Simulation summary

Crystal	Space group	System	Functional	Remark	¹⁷⁷Hf A-tensor eigenvalue of smallest magnitude [MHz]	Principal component of A(¹⁷⁷Hf) with the second-largest magnitude [MHz]	Largest-magnitude principal value of the ¹⁷⁷Hf hyperfine tensor [MHz]
monoclinic HfO2	#14	F–Sr complex (F_O–Sr_Hf), charge 0, spin 1/2, on the O site with 3 Hf at a mean 2.08 Å, about C1 symmetry, nucleus: Hf with 7 O at 2.02 to 2.43 Å, 2.03 Å from the atom with the most spin	hybrid DFT (HSE06)	this charge is never the stable one; the isotropic part lacks core polarization	-23.2	-24.1	-26.4
α-Al2O3	-	Hf–O complex (Hf_Al–O_i), charge 0, spin 1/2, about C1 symmetry, nucleus: Hf with 7 O at 2.00 to 2.21 Å, part of the defect, 3.8 Å from the atom with the most spin	hybrid DFT (HSE06)	this charge is never the stable one; the isotropic part lacks core polarization	18.3	19.4	30.8